Crystal	Space group	Case	Functional	Result
C14H26NiO6	P-1	-	PBEsol+DMFT	largest lasting moment of a d shell in the paramagnet 1.858 μB; largest instantaneous moment of a d shell 1.900 μB
Zr4Rh4SbAs3	P-43m	-1.5% uniaxial strain along [001]	PBEsol+DMFT	largest lasting moment of a d shell in the paramagnet 0.000 μB; largest instantaneous moment of a d shell 1.185 μB
RhSn2	I4/mcm	+1% biaxial strain in the (001) plane	PBEsol+DMFT	largest lasting moment of a d shell in the paramagnet 0.031 μB; largest instantaneous moment of a d shell 1.161 μB; mass enhancement of the quasiparticles 1.063
Fe5RhPt2	I4/mmm	under biaxial strain of -1% in the (001) plane	PBEsol+DMFT	largest lasting moment of a d shell in the paramagnet 2.108 μB; largest instantaneous moment of a d shell 2.541 μB